At the r2SCAN+SOC level, neutral V_Ca (site 3 of 6) in ZnCa₃Sr (Cm, #8) (30-atom host supercell, chemical potentials taken from the elemental phases) (remark: doubtful: it includes the strain energy of another functional's geometry) shows a formation energy E_f of 1.06 eV.
According to optPBE-vdW, neutral Te_Pd in Pd₃Te₈ (R3̄, #148) (periodic cell with 33 atoms) has an electronic DOS in a window of about ±0.4 eV centered on the Fermi energy of 0.533 states/eV per atom.
According to DFT (r2SCAN), the AlInCu₂Te₄(100) surface (I4̄2m, #121) (6.1 Å slab) has a surface energy per unit area of 0.51 J/m2.
According to DFT-PBEsol, Pd_Ca in Cu₂CaO₃ (Pmmn, #59) (1 of 8 replaced) has an electronic DOS in a window of about ±0.4 eV centered on the Fermi energy of 0.334 states/eV per atom.
According to hybrid DFT (HSE06), Hg_In in In₂AuPt₂La₃Mg (Amm2, #38) (1 of 8 replaced) has an electronic DOS in a window of about ±0.4 eV centered on the Fermi energy of 0.525 states/eV per atom.
At the AM05 level, the (100) surface of FeCo4Ni8 (C2/m) (11.7 Å film) shows a net spin moment of 1.15 μ_B/atom.
At the MACE-MPA-0 (machine-learned potential) level, TiBaO₃ (C222₁, #20) shows a heat of formation of -3.23 eV/atom. Experimentally, TiBaO3 (P4mm) has a formation enthalpy of -394.8 kcal/mol.
According to DFT (r2SCAN), Li_Zn in Ga₂Zn₃Se₆ (R3, #146) (1 of 9 replaced) has a ΔE_sub of 0.25 eV.
At the hybrid DFT (HSE06) level, As_P in Al₃GaP₃Sb (R3m, #160) (8.33% As substitution) shows a lattice parameter a of 8.002 Å, a lattice constant c of 9.790 Å, an average bond length at the dopant site (4 nearest neighbors) of 2.476 Å and a ΔV_atom/V_atom of 0.687 %.
According to DFT (LDA), the (100) surface of YMnNiGe2 (I-4m2) (8.0 Å film) has a theoretical E_gap of 0.00 eV.
At the hybrid DFT (HSE06) level, neutral V_N (site 2 of 4) in In₃Sc₅N₈ (Fmm2, #42) (32-atom host supercell, chemical potentials taken from the elemental phases) (remark: doubtful: it includes the strain energy of another functional's geometry) shows a formation energy E_f of 3.42 eV.
According to DFT-PBEsol, Ti6Zn7 (R-3m) has a mass density of 6.445 g/cm³, an average nearest-neighbor distance ⟨dNN⟩ of 2.562 Å, a lattice parameter a of 4.962 Å, a lattice constant c of 27.00 Å and an average distance between Ti and its 14 nearest neighbours of 2.917 Å.